formula, symmetry, method, remark, excess enthalpy over a mechanical mixture of R-3m GaGeSe and R-3m GaSnSe [meV per atom]
monoclinic Ga2SnGeSe2, No. 8, MS-PBEl, doubtful: it includes the strain energy of another functional's geometry, 3.149